{"compound": "CuPtS₄", "space_group": "C2/c, No. 15", "method": "r2SCAN+rVV10", "elastic constant (C44) [GPa]": 2.3, "elastic constant (C55) [GPa]": 56.1, "elastic constant (C66) [GPa]": 11.0, "elastic constant (C15) [GPa]": 9.2, "elastic constant (C25) [GPa]": 4.0, "elastic constant (C35) [GPa]": -3.0}
{"compound": "BaGa2Ge2O8", "space_group": "P21/c", "method": "r²SCAN", "elastic constant (C44) [GPa]": 34.7, "elastic constant (C55) [GPa]": 23.2, "elastic constant (C66) [GPa]": 34.0, "elastic constant (C15) [GPa]": -1.4, "elastic constant (C25) [GPa]": -0.8, "elastic constant (C35) [GPa]": 2.1}
{"compound": "Fe₂(C₂O₄)(HPO₄)₂·4H₂O", "space_group": "P2₁/c, No. 14", "method": "r2SCAN+U+rVV10", "elastic constant (C44) [GPa]": 30.2, "elastic constant (C55) [GPa]": 21.4, "elastic constant (C66) [GPa]": 21.1, "elastic constant (C15) [GPa]": 3.4, "elastic constant (C25) [GPa]": 7.3, "elastic constant (C35) [GPa]": -2.8}
{"compound": "Sr₂NiPdIn₄", "space_group": "Amm2, No. 38", "method": "r²SCAN", "elastic constant (C44) [GPa]": 28.0, "elastic constant (C55) [GPa]": 25.5, "elastic constant (C66) [GPa]": 49.7}
{"compound": "ordered In₀.₅Ga₀.₅", "space_group": "P2₁/m, No. 11", "method": "r²SCAN", "elastic constant (C11) [GPa]": 72.1, "elastic constant (C12) [GPa]": 43.5, "elastic constant (C13) [GPa]": 33.9, "elastic constant (C22) [GPa]": 59.7, "elastic constant (C23) [GPa]": 37.5, "elastic constant (C33) [GPa]": 80.4}
{"compound": "CrFeP₂", "space_group": "Pmc2₁, No. 26", "method": "r²SCAN", "elastic constant (C11) [GPa]": 235, "elastic constant (C12) [GPa]": 78.2, "elastic constant (C13) [GPa]": 60.7, "elastic constant (C22) [GPa]": 339, "elastic constant (C23) [GPa]": 84.6, "elastic constant (C33) [GPa]": 336}
{"compound": "antiperovskite Ti₃TlN", "method": "r²SCAN", "elastic constant (C11) [GPa]": 254, "elastic constant (C12) [GPa]": 103, "elastic constant (C44) [GPa]": 70.4}
{"compound": "GeSe₂", "space_group": "Ibam, No. 72", "method": "r2SCAN+rVV10", "remark": "elastically unstable", "elastic constant (C44) [GPa]": 3.1, "elastic constant (C55) [GPa]": -0.9, "elastic constant (C66) [GPa]": 12.4}
{"compound": "Cr₂Pd₉Sn", "space_group": "P4/mmm, No. 123", "method": "r²SCAN", "elastic constant (C11) [GPa]": 207, "elastic constant (C12) [GPa]": 146, "elastic constant (C13) [GPa]": 151, "elastic constant (C33) [GPa]": 204, "elastic constant (C44) [GPa]": 84.3, "elastic constant (C66) [GPa]": 79.2}
{"compound": "CsSbBr₆", "space_group": "C2/m, No. 12", "method": "r2SCAN+rVV10", "remark": "elastically unstable", "elastic constant (C44) [GPa]": -2.1, "elastic constant (C55) [GPa]": 8.3, "elastic constant (C66) [GPa]": 2.5, "elastic constant (C15) [GPa]": 6.4, "elastic constant (C25) [GPa]": -0.6, "elastic constant (C35) [GPa]": -0.5}
{"compound": "ZnNi₉O₁₀", "space_group": "P1̄, No. 2", "method": "r2SCAN+U", "elastic constant (C24) [GPa]": 10.9, "elastic constant (C25) [GPa]": 9.5, "elastic constant (C26) [GPa]": 10.6, "elastic constant (C34) [GPa]": -4.2, "elastic constant (C35) [GPa]": -17.5, "elastic constant (C36) [GPa]": 2.3}
{"compound": "SrNiZn", "space_group": "P6̄m2, No. 187", "method": "r²SCAN", "elastic constant (C11) [GPa]": 93.9, "elastic constant (C12) [GPa]": 54.5, "elastic constant (C13) [GPa]": 33.5, "elastic constant (C33) [GPa]": 66.6, "elastic constant (C44) [GPa]": 26.3}